Relaxed structures from a DFT study of these cases:
- Ge on Ga's site with added H near the interface of amorphous HfO2 on amorphous InGaZnO4
- Ge on Ga's site near the interface of amorphous HfO2 on amorphous InGaZnO4

They can include metastable forms and reference structures, such as a clean host or a free molecule. Learned potentials proposed many of the starting structures, and made any amorphous part.

A periodic cell (Ga19GeHHf40In20O160Zn20, charge +1, net moment 1 μB), relaxed in HSE06:
261
Lattice="11 0 0 0 11 0 0 0 26.3517" pbc="T T T"
O 7.9 1.079 0.054
O 6.05 8.428 0.102
In 1.711 9.333 0.235
O 4.352 5.741 0.427
O 5.18 0.11 0.477
Ga 0.858 4.336 0.711
O 3.425 8.297 0.656
In 9.578 2.126 0.904
O 10.388 5.613 0.868
Zn 5.218 2.044 1.008
O 0.188 7.981 1.116
O 7.658 9.796 1.507
Zn 6.962 7.489 1.577
O 7.181 5.424 1.665
In 4.835 9.577 1.802
O 0.736 10.302 1.85
In 1.881 1.043 1.904
In 9.695 9.544 1.859
Zn 7.264 0.61 2.049
O 0.743 2.837 1.977
O 1.833 5.366 1.981
O 3.633 2.161 2.208
Ga 8.995 5.512 2.2
In 3.616 6.622 2.181
O 8.768 7.449 2.302
O 6.589 2.426 2.395
Ga 0.635 6.769 2.453
O 9.252 0.876 2.649
O 9.227 3.672 2.623
O 5.336 7.755 2.765
O 3.196 10.445 2.817
Zn 2.947 3.794 2.899
Zn 6.182 4.238 2.891
O 1.97 7.828 3.105
O 5.845 10.847 3.384
O 4.498 4.911 3.473
O 10.45 5.929 3.621
Ga 1.622 9.619 3.554
Zn 4.229 0.931 3.698
Zn 8.132 2.472 3.831
In 0.096 3.854 3.777
O 10.277 9.297 3.922
O 1.205 0.61 4.086
O 7.63 5.996 4.526
In 9.085 7.601 4.498
In 10.176 0.375 4.573
O 1.983 4.012 4.587
In 5.763 7.19 4.727
Ga 6.827 10.377 4.833
O 3.655 6.851 4.954
O 7.258 8.646 4.976
O 6.774 3.287 5.059
O 8.154 0.683 5.203
O 10.197 2.642 5.176
O 3.731 1.683 5.399
O 2.022 9.431 5.42
In 3.619 4.857 5.539
Ga 7.232 4.843 5.897
Zn 5.425 2.165 6.033
In 1.991 0.627 6.064
Ga 2.971 8.033 6.127
O 5.969 0.086 6.325
O 5.62 5.653 6.328
O 9.905 7.5 6.44
O 10.942 10.759 6.491
O 4.713 8.498 6.714
Zn 0.349 8.809 6.719
Ga 10.617 3.052 6.918
Ga 7.733 0.996 7.043
O 0.061 4.762 7.397
O 8.295 4.937 7.411
O 1.799 7.46 7.407
Ga 4.845 10.165 7.443
O 0.974 1.925 7.589
O 3.276 4.527 7.563
Ga 9.761 6.091 7.558
O 6.45 2.235 7.692
Zn 5.548 7.025 7.73
O 3.096 10.717 7.687
O 9.163 2.197 7.755
O 8.438 10.595 8.002
Zn 1.722 5.625 8.058
In 10.354 0.403 8.419
O 7.138 7.42 8.739
In 7.75 3.484 8.902
O 0.547 9.532 8.852
Zn 1.998 2.302 9.131
O 5.629 10.41 9.072
Ga 4.184 4.563 9.236
Ga 2.312 10.026 9.216
O 4.456 6.516 9.263
O 10.254 6.618 9.317
Zn 5.453 1.424 9.371
In 7.56 9.316 9.351
O 3.903 2.686 9.543
O 6.052 4.555 9.909
Ga 10.901 8.268 10.048
O 2.399 5.378 10.104
O 3.58 8.97 10.081
O 2.116 0.466 10.283
O 7.026 2.078 10.311
O 10.039 0.951 10.386
In 6.315 6.602 10.512
O 8.942 3.941 10.625
Ga 3.135 7.108 10.551
O 9.288 8.911 10.664
Ga 9.607 5.648 10.769
O 1.336 2.762 10.921
O 1.406 7.869 11.062
O 6.299 8.82 11.107
Ge 4.832 9.841 11.055
In 8.177 0.613 11.218
O 4.96 0.579 11.254
Zn 0.576 0.575 11.506
In 3.324 1.844 11.537
Ga 1.699 4.404 11.62
O 8.154 6.413 11.588
Zn 6.811 3.384 11.713
O 10.984 5.178 11.893
O 4.549 6.73 11.901
O 3.501 3.899 12.11
In 9.867 3.167 12.43
O 0.241 9.897 12.531
In 8.715 8.34 12.593
O 4.293 9.45 12.725
H 6.819 10.03 12.764
O 7.994 2.043 12.862
Ga 4.463 5.181 12.882
Ga 1.077 8.299 12.952
O 7.665 10.4 13.044
O 6.19 4.502 13.134
O 10.896 1.569 13.172
O 2.736 1.027 13.342
O 2.024 6.683 13.443
O 10.439 7.446 13.391
Zn 5.46 8.081 13.423
O 1.248 3.927 13.57
Zn 7.763 5.751 13.696
O 7.238 7.608 13.774
O 9.414 4.558 13.964
Zn 10.517 10.756 14.016
Hf 0.249 5.672 14.129
Zn 3.311 10.315 14.164
Hf 1.516 2.153 14.461
Hf 7.417 1.04 14.667
O 4.268 5.524 14.697
O 1.879 8.873 14.694
O 5.678 2.282 15.103
O 4.712 8.216 15.249
O 9.046 10.968 15.232
Hf 2.983 7.136 15.264
Hf 5.654 4.254 15.439
O 0.752 0.331 15.52
O 7.347 5.188 15.626
O 8.455 2.385 15.746
O 6.127 10.852 15.741
O 1.654 5.653 15.822
O 2.94 2.643 15.855
O 0.162 2.796 15.915
O 10.209 6.011 15.887
O 3.41 10.71 16.069
Hf 9.174 4.297 16.2
Hf 10.046 1.186 16.552
Hf 4.543 1.263 16.557
Hf 1.32 9.728 16.737
Hf 5.82 9.044 16.75
O 7.501 8.072 16.927
O 2.395 7.868 17.113
O 10.804 8.258 17.122
O 5.401 4.319 17.362
Hf 0.589 6.406 17.439
Hf 1.778 3.361 17.483
O 10.875 4.337 17.641
O 10.496 10.612 17.759
O 8.295 4.654 17.948
O 5.076 7.419 17.881
O 5.872 1.492 18.049
Hf 9.039 8.761 18.134
Hf 6.734 6.133 18.194
O 9.356 1.979 18.273
O 3.486 2.288 18.265
O 2.26 10.272 18.352
O 2.094 5.16 18.542
O 5.117 9.933 18.501
O 7.981 10.421 18.538
O 1.047 1.984 18.641
Hf 3.552 8.516 19.026
Hf 5.227 3.222 19.177
O 8.122 7.215 19.214
Hf 9.829 3.765 19.299
O 10.583 6.154 19.306
Hf 9.69 0.403 19.627
Hf 6.327 0.258 19.747
Hf 2.569 0.854 19.693
O 5.833 5.315 19.722
O 1.672 7.787 19.68
O 9.999 9.039 19.937
O 6.849 2.525 20.184
O 4.572 1.286 20.37
Hf 1.372 5.786 20.368
O 8.627 4.769 20.515
O 0.547 0.185 20.6
O 3.016 9.938 20.607
O 9.727 2.185 20.727
O 0.412 4.049 20.708
O 4.268 7.608 20.655
O 4.176 3.837 20.8
O 8.12 0.171 20.902
Hf 9.253 6.661 20.919
Hf 0.798 9.142 21.034
O 2.28 2.016 21.38
O 6 9.929 21.432
Hf 4.66 5.733 21.609
O 0.154 7.039 21.73
Hf 7.526 3.575 21.758
Hf 0.387 2.242 21.867
O 7.937 7.829 21.867
O 2.537 5.941 21.975
Hf 4.13 2.343 22.329
O 6.501 5.23 22.292
Hf 4.192 9.24 22.256
Hf 7.912 9.782 22.38
O 2.085 8.697 22.587
O 10.086 9.567 22.555
O 4.048 0.239 22.841
O 8.936 5.612 22.838
O 6.165 2.447 22.892
O 5.086 7.401 23.086
O 8.734 2.882 23.224
O 4.141 4.297 23.215
O 0.607 0.825 23.442
Hf 1.532 6.976 23.443
O 0.409 3.398 23.516
Hf 7.243 6.739 23.564
O 8.515 0.121 24.001
O 7.248 8.782 24.099
O 3.255 2.119 24.296
Hf 9.692 4.419 24.328
Hf 10.402 10.422 24.363
O 3.968 9.282 24.494
O 6.123 0.327 24.584
Hf 7.338 1.99 24.561
O 0.089 6.031 24.571
O 2.949 6.359 24.688
Hf 4.127 0.251 24.873
O 5.885 5.871 24.891
O 0.62 8.639 24.881
Hf 1.2 2.069 24.992
Hf 3.981 4.372 25.179
O 8.498 6.377 25.232
Hf 4.573 7.44 25.313
O 8.209 3.634 25.54
O 5.536 3.106 25.76
Hf 10.158 7.284 25.844
Hf 7.282 10.033 25.777
O 10.805 0.8 25.909
O 10.719 3.334 25.923
O 9.306 9.255 25.875
O 2.238 3.701 25.996
O 2.379 0.384 26.117
Zn 6.819 4.803 26.228

A periodic cell (Ga19GeHHf40In20O160Zn20), relaxed in HSE06:
261
Lattice="11 0 0 0 11 0 0 0 26.3517" pbc="T T T"
O 7.942 1.082 0.035
O 6.063 8.422 0.084
In 1.719 9.339 0.219
O 4.332 5.754 0.427
O 5.211 0.098 0.476
Ga 0.828 4.323 0.712
O 3.426 8.301 0.659
O 10.372 5.6 0.843
In 9.629 2.068 0.938
Zn 5.23 2.034 1.022
O 0.186 7.971 1.11
O 7.673 9.779 1.487
Zn 6.966 7.467 1.561
O 7.181 5.397 1.661
In 4.847 9.559 1.796
O 0.752 10.28 1.846
In 1.898 1.017 1.92
In 9.702 9.526 1.866
Zn 7.281 0.592 2.028
O 0.73 2.799 1.964
O 1.82 5.343 1.975
O 3.643 2.131 2.212
Ga 8.995 5.482 2.187
In 3.619 6.601 2.204
O 8.767 7.421 2.296
O 6.62 2.394 2.398
Ga 0.634 6.754 2.441
O 9.28 0.806 2.642
O 9.233 3.64 2.623
O 5.35 7.732 2.759
O 3.215 10.416 2.827
Zn 2.95 3.775 2.867
Zn 6.214 4.2 2.91
O 1.976 7.8 3.093
O 5.861 10.82 3.349
O 4.512 4.859 3.442
O 10.453 5.901 3.603
Ga 1.637 9.588 3.555
Zn 4.253 0.906 3.708
In 0.098 3.829 3.781
Zn 8.155 2.431 3.864
O 10.301 9.244 3.916
O 1.228 0.562 4.088
O 7.648 5.938 4.54
In 9.099 7.551 4.5
In 10.197 0.323 4.579
O 1.99 3.973 4.553
In 5.78 7.142 4.721
Ga 6.852 10.338 4.786
O 3.664 6.775 4.905
O 7.277 8.607 4.945
O 10.191 2.578 5.143
O 6.774 3.234 5.064
O 8.174 0.635 5.183
O 3.74 1.67 5.392
O 2.029 9.361 5.418
In 3.642 4.775 5.519
Ga 7.247 4.778 5.918
In 2.015 0.578 6.068
Zn 5.431 2.118 6.075
Ga 2.985 7.947 6.096
O 5.97 0.058 6.245
O 5.621 5.585 6.291
O 9.914 7.423 6.44
O 10.951 10.706 6.473
O 4.742 8.427 6.647
Zn 0.375 8.736 6.69
Ga 10.627 2.951 6.898
Ga 7.739 0.91 7.039
O 0.086 4.673 7.288
O 8.31 4.818 7.425
O 1.823 7.316 7.351
Ga 4.89 10.101 7.381
O 3.306 4.346 7.524
Ga 9.773 5.975 7.525
O 1.013 1.865 7.558
O 3.151 10.657 7.647
O 9.182 2.105 7.739
O 6.48 2.151 7.722
Zn 5.549 6.948 7.699
Zn 1.75 5.476 8.014
O 8.447 10.498 7.963
In 10.354 0.286 8.425
O 7.13 7.281 8.716
O 0.632 9.44 8.736
O 5.752 10.353 8.94
In 7.795 3.324 8.97
Zn 2.057 2.217 9.096
O 4.436 6.37 9.147
Ga 4.225 4.444 9.207
Ga 2.365 9.972 9.183
O 10.302 6.445 9.272
In 7.544 9.196 9.267
Zn 5.535 1.27 9.433
O 3.973 2.577 9.564
O 6.085 4.437 9.932
Ga 10.962 8.13 9.873
O 2.377 5.242 10.029
O 3.616 8.863 9.998
O 2.135 0.416 10.221
O 10.016 0.902 10.331
O 7.112 1.861 10.414
Ga 3.122 6.976 10.44
O 9.349 8.801 10.376
In 6.302 6.528 10.525
O 8.879 3.936 10.699
Ga 9.584 5.645 10.8
O 1.387 2.684 10.903
O 1.425 7.79 10.946
O 6.285 8.75 11.033
O 4.856 0.369 11.228
Ge 4.75 9.609 11.17
Zn 0.573 0.649 11.431
In 8.297 0.444 11.519
In 3.334 1.81 11.527
Ga 1.693 4.338 11.607
O 8.16 6.474 11.599
Zn 6.83 3.352 11.72
O 4.497 6.627 11.714
O 10.995 5.142 11.877
O 3.488 3.881 12.153
In 8.777 8.582 12.419
In 9.777 3.221 12.539
O 0.443 9.977 12.512
H 5.772 0.213 12.614
Ga 1.139 8.317 12.841
O 4.108 9.243 12.778
Ga 4.454 5.229 12.862
O 7.953 2.092 12.958
O 10.854 1.604 13.141
O 6.2 4.565 13.127
O 10.479 7.495 13.246
O 2.745 1.095 13.366
O 2.087 6.761 13.408
O 6.317 10.869 13.352
O 1.221 3.951 13.612
Zn 7.757 5.985 13.685
O 7.406 7.885 13.758
Zn 5.814 8.879 13.818
Zn 10.377 10.761 13.878
O 9.411 4.685 13.975
Hf 0.301 5.773 14.092
Zn 3.208 10.363 14.149
Hf 1.444 2.158 14.474
Hf 7.184 1.136 14.733
O 4.314 5.643 14.681
O 1.874 8.911 14.73
O 8.856 0.028 15.093
O 5.523 2.386 15.184
Hf 3.089 7.293 15.242
Hf 5.678 4.37 15.425
O 0.577 0.333 15.47
O 4.818 8.418 15.451
O 7.372 5.301 15.595
O 8.356 2.501 15.768
O 1.72 5.817 15.78
O 2.812 2.668 15.916
O 0.053 2.806 15.918
O 10.273 6.076 15.867
O 6.019 10.981 15.997
O 3.208 10.851 16.067
Hf 9.189 4.373 16.151
Hf 9.878 1.208 16.455
Hf 4.448 1.303 16.632
Hf 1.312 9.794 16.691
O 7.542 7.887 16.945
Hf 5.998 9.179 17.046
O 2.449 7.947 17.137
O 10.826 8.305 17.125
O 5.429 4.461 17.366
Hf 0.645 6.471 17.398
Hf 1.721 3.361 17.53
O 10.883 4.393 17.634
O 10.269 10.64 17.703
O 8.314 4.7 17.928
O 5.853 1.622 18.101
O 5.151 7.579 18.06
Hf 9.027 8.735 18.124
Hf 6.769 6.18 18.177
O 9.304 1.984 18.256
O 3.449 2.343 18.324
O 7.553 10.137 18.331
O 2.112 10.331 18.396
O 2.102 5.183 18.541
O 4.894 10.135 18.566
O 0.979 2.004 18.722
Hf 3.51 8.588 19.038
Hf 5.229 3.33 19.192
Hf 9.804 3.764 19.253
O 10.59 6.226 19.297
O 8.146 7.234 19.278
Hf 9.83 0.449 19.61
Hf 6.284 0.342 19.724
Hf 2.567 0.883 19.74
O 5.82 5.38 19.742
O 1.664 7.82 19.7
O 10.016 9.19 19.884
O 6.824 2.6 20.235
Hf 1.361 5.815 20.346
O 4.558 1.335 20.425
O 8.617 4.767 20.483
O 2.97 9.982 20.644
O 8.151 0.12 20.706
O 0.578 0.245 20.666
O 9.742 2.206 20.712
O 0.371 4.104 20.713
O 4.242 7.683 20.698
O 4.154 3.893 20.811
Hf 9.259 6.628 20.924
Hf 0.802 9.174 21.047
O 2.276 2.08 21.41
O 6.012 9.991 21.454
Hf 4.651 5.789 21.595
O 0.14 7.078 21.735
Hf 7.536 3.645 21.794
Hf 0.378 2.306 21.88
O 7.981 7.844 21.88
O 2.524 5.966 21.964
Hf 4.136 2.39 22.337
O 6.482 5.285 22.297
Hf 4.192 9.272 22.27
Hf 7.924 9.806 22.312
O 10.115 9.598 22.525
O 2.086 8.718 22.606
O 8.898 5.565 22.825
O 4.044 0.275 22.858
O 6.185 2.494 22.924
O 5.087 7.44 23.104
O 8.795 2.867 23.194
O 4.139 4.33 23.222
O 0.601 0.861 23.445
Hf 1.525 6.99 23.43
O 0.434 3.439 23.54
Hf 7.229 6.775 23.573
O 8.529 0.152 23.936
O 7.257 8.831 24.059
O 3.261 2.154 24.315
Hf 9.693 4.426 24.329
Hf 10.405 10.435 24.342
Hf 7.395 1.978 24.528
O 3.972 9.312 24.509
O 6.138 0.353 24.587
O 0.074 6.049 24.553
O 2.933 6.377 24.687
Hf 4.143 0.281 24.881
O 5.88 5.897 24.901
O 0.619 8.653 24.875
Hf 1.205 2.071 24.999
Hf 3.956 4.378 25.183
O 8.494 6.425 25.211
Hf 4.556 7.448 25.319
O 8.159 3.675 25.463
O 5.493 3.136 25.809
Hf 10.156 7.302 25.831
O 9.304 9.269 25.843
Hf 7.28 10.033 25.762
O 10.832 0.772 25.911
O 10.684 3.307 25.925
O 2.209 3.716 25.997
O 2.398 0.397 26.124
Zn 6.764 4.779 26.233
